Task: estimate the HSE06 on r2SCAN geometries result for a Ga atom (bonded to 5 O; 3.74 Å from the defect) at an O vacancy (charge 0; the missing O was bonded to 2 In and 1 Ga; nearest metals Ga at 1.2 Å, In at 1.8 Å, In at 2.6 Å, Ga at 3.3 Å and Zn at 3.6 Å) in low-density a-InGaZnO4 (ρ = 5.53 g/cm³) (remark: such values missed their lab check; a learned potential made the glass; the sign means little, as η is near 1).
Answer: ⁷¹Ga quadrupolar coupling constant C_Q 7.8 MHz